crystal & method & result \\
\hline
Ga-doped Ge (10^20.41 cm⁻³) grown at 700 °C & HSE (25% exact exchange in Si, 33% in Ge) defect energies in mass action & log10 of the solubility per cm³ 20.56 \\
Na-doped CuGaSe2 (10^18.5 cm⁻³) grown at 600 °C with an anion share of 0.7 and a Cu share of 0.6 & r2SCAN & log10 of the solubility per cm³ 18.76; supersaturation -0.0453 eV \\